MACE-MPA-0 (machine-learned potential) predicts that the neutral Vac<sub>O</sub> defect in MgHfO<sub>3</sub> (space group No. 161) (40-atom cell, chemical potentials of the pure elements) has a ΔE<sub>f</sub> of 7.12 eV. LDA gives YOI (space group No. 129) (remark: doubtful: it includes the strain energy of another functional's geometry) a formation enthalpy of -3.16 eV per atom.